Compound; Case; Theory; Remark; Result
amorphous HfO2 with 6.7 OH per nm²; "reaction MoO2Cl2 → MoO2Cl* + Cl* at a full inhibitor layer of acetylacetone (enol) (bound by Hacac + OH* → C5H7O2* + H2O; 3.3 per nm²), less one molecule per cell,, 1.19 nm² cell, gas at 10 Pa"; transition-state theory on r²SCAN+rVV10; "not checked against measurements; from a constrained structure, not a true saddle; one patch of a glass that a learned potential made; the inhibitors move aside, over an unknown barrier; the product can fall back, so it assumes a further step that takes 1 s; the top may be a constrained point on the way into the layer; the top of the way in, as none of the reaction's own was located; with estimated vibrations"; log10 of the net rate per site in s⁻¹, ignoring competing reactions (250 °C) -1.5
OH-terminated amorphous SiO2 (4.1 OH nm⁻²); "reaction C8H18O3P* + H2 → OctPO3H2 + H* at a full inhibitor layer of octylphosphonic acid (bound by OctPO3H2 + OH* → PC8H18O3* + H2O; 4.1 per nm²), lateral cell area 1.45 nm², under 10 Pa of gas"; transition-state theory on ωB97M-V//r²SCAN+rVV10; "r2SCAN+rVV10 missed its lab check on layers' densities and losses; one patch of a glass that a learned potential made; the loss may only thin the layer; the reference surface relaxed to a lower form; the slab has a lower form"; "log10 of the net rate per site in s⁻¹, ignoring competing reactions (150 °C) -18.6; log10 of the net rate per site in s⁻¹, ignoring competing reactions (250 °C) -14.4; log10 of the net rate per site in s⁻¹, ignoring competing reactions (350 °C) -11.6; log10 of the net rate per site in s⁻¹, ignoring competing reactions (450 °C) -9.6"
Ru(0001) (clean surface); "reaction HfCp2Me2 → C12H15Hf* + H* (by C-H scission; HfCp2Me2 = bis(cyclopentadienyl)dimethylhafnium) at a full inhibitor layer of butanethiol (bound by BuSH → C4H9S* + ½ H2; 5.7 per nm²), lateral cell area 1.57 nm², under 10 Pa of gas"; transition-state theory on r²SCAN+rVV10; "not checked against measurements; from a constrained structure, not a true saddle; the final products' energy is unknown; the inhibitors move aside, over an unknown barrier; with estimated vibrations"; "log10 of the net rate per site in s⁻¹, ignoring competing reactions (150 °C) -59.3; log10 of the net rate per site in s⁻¹, ignoring competing reactions (250 °C) -48.6; log10 of the net rate per site in s⁻¹, ignoring competing reactions (350 °C) -41.3"
H-passivated Si(100)-2×1 with each dimer atom bonded to one H; reaction Si-H* + Ru(acac)2(CO)2 → Si-Ru(acac)(CO)2* + Hacac (Ru(acac)2(CO)2 = bis(acetylacetonato)dicarbonylruthenium), lateral cell area 2.36 nm², under 10 Pa of gas; transition-state theory on rev-vdW-DF2//r²SCAN+rVV10; "this method missed its lab check on sticking probabilities; the saddle may be that of another motion"; "log10 of the net rate per site in s⁻¹, ignoring competing reactions (150 °C) -13.7; log10 of the net rate per site in s⁻¹, ignoring competing reactions (250 °C) -11.5; log10 of the net rate per site in s⁻¹, ignoring competing reactions (350 °C) -9.9; log10 of the net rate per site in s⁻¹, ignoring competing reactions (450 °C) -8.8"
(0001) facet of hexagonal La2O3 bearing 10.0 hydroxyl (OH) groups per square nanometer; "reaction [C4H9S]* + MoO2Cl2 → Cl* + [C4H9S]MoO2Cl at a full inhibitor layer of butanethiol (bound by BuSH + OH* → C4H9S* + H2O; 5.8 per nm²), less one molecule per cell,, lateral cell area 1.20 nm², under 10 Pa of gas"; transition-state theory on r²SCAN+rVV10; "not checked against measurements; from a constrained structure, not a true saddle; other bonds change too; the products lie above the transition state; the slab has a lower form; the surface has many forms, and lower ones may exist; with estimated vibrations"; "log10 of the net rate per site in s⁻¹, ignoring competing reactions (250 °C) 2.2; log10 of the net rate per site in s⁻¹, ignoring competing reactions (400 °C) 1.4; log10 of the net rate per site in s⁻¹, ignoring competing reactions (550 °C) 1.0"
W(110) (clean surface); "reaction Hf(MeCp)2Me2 → Hf(MeCp)Me2* + MeCp* (Hf(MeCp)2Me2 = dimethylbis(methylcyclopentadienyl)hafnium) at a full inhibitor layer of aniline (bound by aniline → C6H6N* + ½ H2; 2.7 per nm²), lateral cell area 1.48 nm², under 10 Pa of gas"; transition-state theory on rev-vdW-DF2//r²SCAN+rVV10; "not checked against measurements; from a constrained structure, not a true saddle; the final products' energy is unknown; the inhibitors move aside, over an unknown barrier; with estimated vibrations"; "log10 of the net rate per site in s⁻¹, ignoring competing reactions (150 °C) -61.5; log10 of the net rate per site in s⁻¹, ignoring competing reactions (250 °C) -50.4; log10 of the net rate per site in s⁻¹, ignoring competing reactions (350 °C) -42.8"
Cu(111) (clean surface); reaction Co(CO)3(NO) → O* + C3CoNO3*, lateral cell area 0.88 nm², under 10 Pa of gas; transition-state theory on r²SCAN+rVV10; "this method missed its lab check on sticking probabilities; the product can fall back, so it assumes a further step that takes 1 s"; "log10 of the net rate per site in s⁻¹, ignoring competing reactions (250 °C) 2.9; log10 of the net rate per site in s⁻¹, ignoring competing reactions (350 °C) 1.9; log10 of the net rate per site in s⁻¹, ignoring competing reactions (450 °C) -0.1"
amorphous Si3N4 with 4.3 NH2 and 4.3 NH per nm², carrying the product of CoCp(CO)2 → Co(C5H5)(CO)* + CO; reaction Co(C5H5)(CO)* + H2 → CoH(C5H5)(CO)* + H* (with that H on an atom that held the fragment), 1.16 nm² cell, gas at 10 Pa; transition-state theory on optB88-vdW//r²SCAN+rVV10; "not checked against measurements; a spin crossing wasn't calculated; from a constrained structure, not a true saddle; its edge-sharing tetrahedra may be unusually reactive; its electronic state is in doubt; one patch of a glass that a learned potential made; other bonds change too; the path runs on past a lower product; the precursor's own reaction is doubtful; the product can fall back, so it assumes a further step that takes 1 s; the slab has a lower form; with estimated vibrations"; "log10 of the net rate per site in s⁻¹, ignoring competing reactions (150 °C) -13.4; log10 of the net rate per site in s⁻¹, ignoring competing reactions (250 °C) -12.9; log10 of the net rate per site in s⁻¹, ignoring competing reactions (350 °C) -12.5; log10 of the net rate per site in s⁻¹, ignoring competing reactions (450 °C) -12.3"
adsorbate-free amorphous Al2O3; reaction RuCp2 → Ru(C5H5)* + C5H5* (RuCp2 = bis(cyclopentadienyl)ruthenium), lateral cell area 1.11 nm², under 10 Pa of gas; transition-state theory on optB88-vdW//r²SCAN+rVV10; "r2SCAN+rVV10 missed its lab check on sticking probabilities; a lower path may exist; includes a rearrangement of the surface; one patch of a glass that a learned potential made; the product can fall back, so it assumes a further step that takes 1 s"; "log10 of the net rate per site in s⁻¹, ignoring competing reactions (150 °C) -18.3; log10 of the net rate per site in s⁻¹, ignoring competing reactions (250 °C) -15.8; log10 of the net rate per site in s⁻¹, ignoring competing reactions (350 °C) -15.2; log10 of the net rate per site in s⁻¹, ignoring competing reactions (450 °C) -14.8"
hydrogen-passivated Si0.5Ge0.5(100)-(2×1) surface with a single H on every dimer atom; reaction MoO2Cl2 → MoO2Cl2* (in which the surface's Ge-Si bond parts), lateral cell area 1.22 nm², under 10 Pa of gas; transition-state theory on optB88-vdW//r²SCAN+rVV10; "r2SCAN+rVV10 missed its lab check on sticking probabilities; a spin crossing wasn't calculated; a structure isn't fully relaxed; one random arrangement of the alloy; the product can fall back, so it assumes a further step that takes 1 s; with estimated vibrations"; "log10 of the net rate per site in s⁻¹, ignoring competing reactions (150 °C) -5.4; log10 of the net rate per site in s⁻¹, ignoring competing reactions (250 °C) -4.4; log10 of the net rate per site in s⁻¹, ignoring competing reactions (350 °C) -4.4; log10 of the net rate per site in s⁻¹, ignoring competing reactions (450 °C) -5.6"
Rh(111) (clean surface); "reaction MoCl5 → MoCl4* + Cl* at a full inhibitor layer of aniline (bound by aniline → C6H6N* + ½ H2; 3.0 per nm²), less one molecule per cell,, lateral cell area 0.99 nm², under 10 Pa of gas"; transition-state theory on r²SCAN+rVV10; "not checked against measurements; other bonds change too; r2SCAN+rVV10's magnetism here may be an artefact; the inhibitors move aside, over an unknown barrier; the product can fall back, so it assumes a further step that takes 1 s; with estimated vibrations"; "log10 of the net rate per site in s⁻¹, ignoring competing reactions (250 °C) 2.8; log10 of the net rate per site in s⁻¹, ignoring competing reactions (400 °C) 2.3; log10 of the net rate per site in s⁻¹, ignoring competing reactions (550 °C) 2.0"
wurtzite CoO(0001) with 5.7 bridging OH per nm² (a model of cobalt's native oxide), carrying the product of O-H* + Mo(NtBu)2(NMe2)2 → O-Mo(NtBu)2(NMe2)* + HNMe2; reaction Mo(NtBu)2(NMe2)* + H2 → MoH(NtBu)(NHtBu)(NMe2)*, lateral cell area 1.40 nm², under 10 Pa of gas; transition-state theory on r²SCAN+rVV10; "not checked against measurements; the product can fall back, so it assumes a further step that takes 1 s; the reference surface relaxed to a lower form"; "log10 of the net rate per site in s⁻¹, ignoring competing reactions (150 °C) -9.1; log10 of the net rate per site in s⁻¹, ignoring competing reactions (250 °C) -9.2; log10 of the net rate per site in s⁻¹, ignoring competing reactions (350 °C) -9.5; log10 of the net rate per site in s⁻¹, ignoring competing reactions (450 °C) -9.7"
bare TiN(100); "reaction ZrCl4 → ZrCl3* + Cl* at a full inhibitor layer of butanethiol (bound by BuSH → C4H9S* + ½ H2; 5.6 per nm²), 1.78 nm² cell, gas at 10 Pa"; transition-state theory on rev-vdW-DF2//r²SCAN+rVV10; "not checked against measurements; from a constrained structure, not a true saddle; other bonds change too; the inhibitors move aside, over an unknown barrier; the reference layer relaxed to a lower form; the top is only an upper limit; the top may be a constrained point on the way into the layer; with estimated vibrations"; "log10 of the net rate per site in s⁻¹, ignoring competing reactions (150 °C) -35.3; log10 of the net rate per site in s⁻¹, ignoring competing reactions (250 °C) -28.7; log10 of the net rate per site in s⁻¹, ignoring competing reactions (350 °C) -24.3"
hydroxylated rutile-type SnO2(110) with 4.7 μ1-OH and 4.7 μ2-OH per nm²; "reaction O-H* + HfCl4 → O-HfCl3* + HCl at a full inhibitor layer of (dimethylamino)trimethylsilane (bound by SiMe3(NMe2) + H* → SiC3H9* + C2H7N; 2.3 per nm²), lateral cell area 1.29 nm², under 10 Pa of gas"; transition-state theory on r²SCAN+rVV10; "not checked against measurements; from a constrained structure, not a true saddle; sensitive to the slab's thickness; with estimated vibrations"; "log10 of the net rate per site in s⁻¹, ignoring competing reactions (150 °C) -16.1; log10 of the net rate per site in s⁻¹, ignoring competing reactions (250 °C) -13.3; log10 of the net rate per site in s⁻¹, ignoring competing reactions (350 °C) -11.3"
Mo(110) with a (2×1) overlayer of 0.5 ML O in threefold hollow sites; "reaction MoCl5 → MoCl4* + Cl* at a full inhibitor layer of butanethiol (bound by BuSH → C4H9S* + ½ H2; 5.0 per nm²), lateral cell area 1.82 nm², under 10 Pa of gas"; transition-state theory on optB88-vdW//r²SCAN+rVV10; "not checked against measurements; each molecule is taken to wait as the bound ion; from a constrained structure, not a true saddle; includes a rearrangement of the surface; the adsorbed precursor is ionized, so this holds only at about one per cell; the product can fall back, so it assumes a further step that takes 1 s; with estimated vibrations"; "log10 of the net rate per site in s⁻¹, ignoring competing reactions (250 °C) -16.7; log10 of the net rate per site in s⁻¹, ignoring competing reactions (400 °C) -12.4; log10 of the net rate per site in s⁻¹, ignoring competing reactions (550 °C) -10.7"
amorphous MoO3 with 4.1 OH/nm² (model of the native oxide on Mo); "reaction O-H* + Ru(EtCp)2 → O-Ru(EtCp)* + EtCpH (Ru(EtCp)2 = bis(ethylcyclopentadienyl)ruthenium) at a full inhibitor layer of pyridine (bound by pyridine → C5H4N* + H*; 2.0 per nm²), lateral cell area 1.46 nm², under 10 Pa of gas"; transition-state theory on rev-vdW-DF2//r²SCAN+rVV10; "not checked against measurements; a higher saddle may lie on the way; a structure isn't fully relaxed; its electronic state is in doubt; no saddle was found; one patch of a glass that a learned potential made; the products lie above the transition state; with estimated vibrations"; "log10 of the net rate per site in s⁻¹, ignoring competing reactions (150 °C) -10.9; log10 of the net rate per site in s⁻¹, ignoring competing reactions (250 °C) -8.0; log10 of the net rate per site in s⁻¹, ignoring competing reactions (350 °C) -6.0"
Co(0001) precovered with one monolayer of H in threefold fcc hollows; reaction Ru(EtCp)2 → Ru(EtCp)* + EtCp* (Ru(EtCp)2 = bis(ethylcyclopentadienyl)ruthenium), lateral cell area 0.84 nm², under 10 Pa of gas; transition-state theory on rev-vdW-DF2//r²SCAN+rVV10; "this method missed its lab check on sticking probabilities; a higher saddle may lie on the way; an unconfirmed saddle; another reaction may be faster; crowded by its periodic images; the product can fall back, so it assumes a further step that takes 1 s; with estimated vibrations"; "log10 of the net rate per site in s⁻¹, ignoring competing reactions (150 °C) -22.0; log10 of the net rate per site in s⁻¹, ignoring competing reactions (250 °C) -20.5; log10 of the net rate per site in s⁻¹, ignoring competing reactions (350 °C) -19.4; log10 of the net rate per site in s⁻¹, ignoring competing reactions (450 °C) -18.6"